First-principles data

At the optB86b-vdW level, a bilayer of H-WSTe (S-W-Te from the bottom) on H-WSTe (Te-W-S from the bottom) sliding from AbA BcB to AbA CaC stacking (sites lettered from the bottom, anions in capitals) (remark: the same calculation in r2SCAN+rVV10 missed its lab check; sensitive to the choice of valence shells) shows a Frenkel–Kontorova width of a shear-type domain wall of 3.99 nm.
According to optB86b-vdW, a bilayer of ZrSSe (Se-Zr-S from the bottom) on ZrSSe (S-Zr-Se from the bottom) sliding from AbC AcB to AbC BaC stacking (sites lettered from the bottom, anions in capitals) (remark: the same calculation in r2SCAN+rVV10 missed its lab check; sensitive to the choice of valence shells) has a Frenkel–Kontorova width of a shear-type domain wall of 4.22 nm.